Compound, System, Functional, Remark, Transition level above valence band of orthorhombic Hf0.5Zr0.5O2 (+2/+1) [eV]
V_O near the orthorhombic Hf0.5Zr0.5O2(100)/amorphous SiO2 interface, "1.9 Å into the amorphous SiO2 from interface 1, at a site bonded to 2 Si", DFT-r2SCAN, one site in one model; a metastable level in HSE06; the defect moves or rebonds away from this site; a nearby site is lower; a lower state of another sort isn't counted; not converged with the cell's size; the same calculation in HSE06 missed its lab check, 2.37